Calculations on N at the Σ27 (115)[1-10] symmetric tilt grain boundary of fcc Cu (interstitial site, solute coverage 3.01 atoms/nm²) with r²SCAN (remark: may depend on the cell's size) yield a shortest nitrogen-copper distance of 1.93 Å, a Bader-analysis charge state of the nitrogen solute (negative = electrons gained) of -1.12 e and a solute-induced expansion normal to the boundary (relative to the clean boundary) of 0.18 Å.